hybrid DFT (HSE06) run on LiScGeS4 [P4122] finished: calculated minimum direct band gap = 2.03 eV